Computed values

An As atom (bonded to 1 Si at 2.52 Å, 1 Ga at 2.59 Å and 2 In at 2.63 to 2.67 Å; bonded to the added Si; 1.9 Å into the In0.5Ga0.5As from the interface) at a Ga dangling bond (backed by two As and one O) with Si in place of the Ga (charge +1; spin moment 1 μB; 0.5 Å into the In0.5Ga0.5As from the interface) in a stack of Al$_2$O$_3$/cation-terminated In$_{0.5}$Ga$_{0.5}$As(001) was studied in PBEsol ΔSCF on HSE06 geometries (remark: atoms' shifts narrowly missed their lab check; one small model of the interface; the alloy is an ordered stand-in; the defect has rebonded away from its first site), where its initial-state component of the As 3d binding-energy shift, referenced to the average peak position inside the pristine In$_{0.5}$Ga$_{0.5}$As equals 0.58 eV and its core-hole relaxation part of the As 3d chemical shift with respect to the mean line inside the defect-free In$_{0.5}$Ga$_{0.5}$As equals -0.11 eV. Within r2SCAN ΔSCF, Rh$_{\mathrm{Ga}}$ in ZB gallium(III) arsenide (charge +2, atom: As with 1 Rh at 2.37 Å and 3 Ga at 2.52 Å, 2.4 Å from the defect) (remark: such values missed their lab check; one k-point can split like atoms by about 0.3 eV) is found to have an initial-state As 3d binding-energy shift with respect to the pristine crystal of 0.91 eV.